Computed values

| Crystal | Space group | System | Method | Remark | Result | observed |
|---|---|---|---|---|---|---|
| Sr₂PtCu₃ intermetallic | R3̄m | - | MACE-MPA-0 (machine-learned potential) | - | lowest q = 0 optical phonon frequency ν_opt (minus sign if imaginary) 65.51 cm^-1 | - |
| ordered Ga₀.₂₅Sc₀.₂₅In₀.₅N | Cm | (100)-plane biaxial strain: +2% | HSE | - | a-axis lattice constant 10.44 angstrom; cell parameter along the b axis 3.259 angstrom; unit-cell parameter c 5.637 angstrom; D_calc 7.048 g/cm³; average nearest-neighbour interatomic distance 2.209 angstrom; minimum first-shell coordination distance d_min of N 2.151 angstrom | - |
| ordered Cu₃Sn₀.₅Ge₀.₅ | P6̄m2 | - | LDA | - | N(E) within ~0.2 eV of EF 0.260 states/eV per atom | - |
| VIr₅ intermetallic | P4/mmm | - | MACE-MPA-0 (machine-learned potential) | without LO-TO splitting | highest phonon wavenumber at q = 0 (without LO–TO splitting) 231 cm^-1 | - |
| Ag₄Al₃ intermetallic | Immm | (001)-plane biaxial strain: -1% | HSE | - | theoretical energy gap 0.00 eV | - |
| ordered In₀.₂₅Ga₀.₇₅P₀.₅As₀.₅ | Pm | - | HSE03 | - | theoretical energy gap 0.99 eV | - |
| yttrium sulfide Y₂S₃ | C2/m | using the Sc₂S₃ cell parameters | r²SCAN | - | theoretical energy gap 1.30 eV | unstrained Y2S3 (monoclinic, P21/m): band gap = 2.58 eV |
| ordered Ga₀.₂₅Al₀.₇₅As₀.₇₅Sb₀.₂₅ | Cm | - | HSE | - | theoretical energy gap 1.53 eV | - |